According to HSE06, the point defect Ag_Zr in monoclinic zirconium oxide in No. 14 (charge 0, spin 1/2, about C1 symmetry, nucleus: Zr with 7 O at 2.08 to 2.18 Å, 2.08 Å from the atom with the most spin) (remark: a lower, rearranged state exists; the isotropic part is numerically unsure by about 3 MHz; the isotropic part lacks core polarization) has an A(⁹¹Zr) principal value (smallest in magnitude) of 12.7 MHz, a ⁹¹Zr hyperfine interaction tensor eigenvalue of second-largest magnitude of 13.8 MHz and a largest-magnitude principal value of the ⁹¹Zr hyperfine tensor of 14.5 MHz.
At the HSE06 level, the Be_Ga-Zr_Ga complex in β-gallia (charge +1, spin 1/2, on the Ga site with 4 O at a mean 1.84 Å and the Ga site with 6 O at a mean 2.00 Å, about C1 symmetry, nucleus: Zr with 6 O at 2.02 to 2.16 Å, part of the defect, 4.69 Å from the atom with the most spin) (remark: the isotropic part is numerically unsure by about 3 MHz; the isotropic part lacks core polarization) shows an A(⁹¹Zr) principal value (smallest in magnitude) of 0.01 MHz, a ⁹¹Zr hyperfine interaction tensor eigenvalue of second-largest magnitude of 0.03 MHz and a largest-magnitude principal value of the ⁹¹Zr hyperfine tensor of -0.20 MHz.
At the HSE06 level, the W_Hf-Hᵢ complex in ordered Hf₀.₅Zr₀.₅O₂ in No. 7 (polar orthorhombic phase, Hf and Zr in alternate (001) planes, charge +1, spin 1, about C1 symmetry, nucleus: Zr with 7 O at 2.03 to 2.27 Å, 3.37 Å from the atom with the most spin) (remark: hardly checked against measurements for such a metal; the isotropic part is numerically unsure by about 3 MHz; the isotropic part lacks core polarization) shows an A(⁹¹Zr) principal value (smallest in magnitude) of -6.92 MHz, a ⁹¹Zr hyperfine interaction tensor eigenvalue of second-largest magnitude of -7.57 MHz and a largest-magnitude principal value of the ⁹¹Zr hyperfine tensor of -8.31 MHz.
At the HSE06 level, O on N's site next to Zr on Al's site in wurtzite AlN in P63mc (charge +1, spin 1/2, about Cs symmetry, nucleus: Zr with 4 N at 2.04 to 2.69 Å and 1 O at 2.20 Å, part of the defect and with the most spin) (remark: hardly checked against measurements for such a metal; much of the isotropic part may be the PAW potential's error; the isotropic part is numerically unsure by about 3 MHz; the orbital term is left out, and may be large; the isotropic part lacks core polarization) shows an A(⁹¹Zr) principal value (smallest in magnitude) of 69.5 MHz, a ⁹¹Zr hyperfine interaction tensor eigenvalue of second-largest magnitude of 91.1 MHz and a largest-magnitude principal value of the ⁹¹Zr hyperfine tensor of 144 MHz.